According to r2SCAN, Nb2MoSe (No. 133) has a net magnetization of 0.00 μ_B/atom.
At the phonons alone in r2SCAN, at 300 K level, Ca2MgPd3 (No. 166) (spin-orbit: if heavy) shows an intrinsic (phonon-limited) resistivity ρ_e-ph at T = 300 K (r²SCAN plus SOC correction, if any) of 8.62 μΩ-cm and an electron λ_mfp (300 K, r2SCAN, any SOC correction applied) of 20.7 nm.
According to r2SCAN, Ca4Ta2O9 (No. 165) has a net magnetization of 0.00 μ_B/atom.
At the HSE06 level, Cs2Sn5Si3B16N16F24 (P1) shows a theoretical VBM–CBM gap of 4.79 eV.
According to Boltzmann equation in PET-MAD, on a structure that the potential relaxed and DFT didn't, zirconium germanate (No. 88) (temperature: 300) has a relative coherence contribution to the lattice thermal conductivity at 300 K (BTE, machine-learned potential) of 3.00 %, a Γ_4ph/Γ_total of heat-carrying modes (300 K, BTE, ML potential) of 2.0 %, a phonon mean free path at 50% cumulative lattice thermal conductivity at 300 K (BTE, machine-learning potential) of 30.0 nm, a MLIP lattice thermal conductivity in the a direction at 300 K from the phonon BTE of 14.97 W/(m K), a BTE-calculated LTC along the b axis at 300 K using a machine-learning force field (MLFF) of 14.97 W/(m K) and a c-axis lattice thermal conductivity at 300 K from the Boltzmann transport equation with a machine-learned potential of 8.71 W/(m K).
According to r2SCAN, NaSi3As (R3m) has a bulk modulus B of 50 GPa.
According to r2SCAN, LaPtSb (No. 186) has a volumetric mass density of 9.89 g cm⁻³, an atomization energy per atom of 5.39 eV/atom and a DOS at E_F of 0.208 per eV per atom.
At the rVV10 level, InGe2Te4 (No. 166) shows a net magnetization of 0.00 μ_B/atom.
At the r2SCAN level, InGa12AlN14 (Pmm2) shows a ΔH_f of -0.66 eV/atom.
At the r2SCAN+D4 level, titanium diselenide (No. 166) (remark: only rough, in a semimetal) shows an intermediate principal plasma energy normalized to the largest of 1.
According to r2SCAN, BePt4S5 (I-4m2) has a Debye sound velocity of 2.30 km/s, a maximum speed of sound in any direction of 5.48 km/s, a slowest speed of sound in any crystal direction of 1.46 km/s, a polycrystalline acoustic impedance of 40.3 MRayl and a Cahill–Watson–Pohl κ_L,min at T = 300 K of 0.66 W/(m K).
According to r2SCAN, ordered SrSnV2W0.5Mo0.5O11 (No. 1) has a volumetric mass density of 4.44 g cm⁻³, a formation energy ΔE_cp relative to the most competing phases of 24 meV/atom and an atomization energy per atom of 5.75 eV/atom.
According to r2SCAN+U, NiV2O5 (Cmcm) has a bulk modulus B of 120 GPa.
At the r2SCAN+rVV10 level, InSb2S4I (No. 12) shows a min. optical phonon freq. (Γ point) of 42 cm^-1, a maximum phonon frequency ω_max at Γ (with NAC) of 298 cm^-1 and an average frequency of the IR-active modes of 59 cm^-1.
At the HSE06 level, Sc4In2O9 (No. 150) shows a theoretical E_g^dir of 4.71 eV and a volumetric mass density of 5.11 g cm⁻³.
At the HSE06 level, ordered Ge0.75Si0.25 (No. 156) shows a theoretical VBM–CBM gap of 0.66 eV.
At the r2SCAN, with independent particles level, ScTa3O6 (No. 148) shows an imaginary part of the film's refractive index at 365 nm of 1.16 and an index of refraction of the film at 365 nm of 2.00.
At the a model fitted to full electron-phonon transport (PBEsol, on bands fitted to HSE06's, with spin-orbit coupling) level, ordered BeTe0.5Se0.5 (No. 122) (carriers: holes) shows a highest direction-averaged hole power factor (PF), modeled by a fit to full matrix elements of 24 μW/(cm K²).
At the r2SCAN+U level, ZnMnTi2O6 (No. 155) shows a mean atomic volume of 10.4 Å3/atom.
At the r2SCAN level, ZrSn2O6 (No. 60) shows a ΔH_f of -2.46 eV/atom.
At the r2SCAN level, RbTcN2 (Cmce) shows a ΔH_f of -0.33 eV/atom.
At the r2SCAN level, the (021) surface of Cu4Te5Se (Pmmn) shows a surface energy per unit area of 0.28 J/m².
At the r2SCAN level, scandium monogermanide (No. 62) shows a modulus of rigidity of 69 GPa and a modulus of elasticity of 167 GPa.
At the r2SCAN+rVV10 level, ordered In0.5Al0.5P (No. 31) shows a bulk modulus B of 81 GPa.